DFT results

r2SCAN+U gives K22CaCu8O16 (C2) a V/N of 20.2 Å³/atom.

r2SCAN+rVV10 gives Al6(C3H8N6)F20·2H2O (P1) a V/N of 9.0 Å³/atom.

r2SCAN+U gives W3Si2O13 (P-1) a V/N of 14.4 Å³/atom.

r²SCAN predicts that AgSe (R-3m) has a V/N of 25.2 Å³/atom.